First-principles data

Task: estimate the r2SCAN+rVV10 result for an isolated slab with 8 metal-atom layers built from bulk ferroelectric Pca21 ZrO₂ in the (110) orientation (polar axis c, at +3% biaxial strain, bare) (remark: not checked against measurements).
Answer: ⟨dM–O⟩ for surface μ_2-O 2.01 Å, average Bader charge on surface O atoms bonded to 2 cations -1.25 e, ⟨dM–O⟩ for surface μ_3-O 2.15 Å and average Bader charge on surface O atoms bonded to 3 cations -1.32 e

Q: What does r2SCAN+rVV10 give for an isolated slab with 8 metal-atom layers built from bulk ferroelectric Pca21 Hf₀.₅Zr₀.₅O₂ in the (100) orientation (polar axis c, Hf and Zr in alternate planes, in-plane lattice relaxed, with areas as cut, bare, faces named by its polarization as cut) (remark: not checked against measurements; the film left that phase as it relaxed, and what it became depends on the search)?
A: The ⟨dM–O⟩ for μ_2-O at the positive polar surface is 1.98 Å, the mean net Bader charge of O coordinated to 2 metal atoms at the positive polar face is -1.24 e, the ⟨dM–O⟩ for μ_4-O at the positive polar surface is 2.22 Å and the mean net Bader charge of O coordinated to 4 metal atoms at the positive polar face is -1.36 e.

Task: estimate the r2SCAN+rVV10 result for an unsupported (210) nanosheet comprising 12 cationic layers of antipolar Pbca-HfO₂ (indexed on a 10.0 × 5.2 × 5.0 Å cell, bare) (remark: not checked against measurements).
Answer: ⟨dM–O⟩ for surface μ_2-O 1.99 Å, average Bader charge on surface O atoms bonded to 2 cations -1.25 e, ⟨dM–O⟩ for surface μ_3-O 2.10 Å and average Bader charge on surface O atoms bonded to 3 cations -1.31 e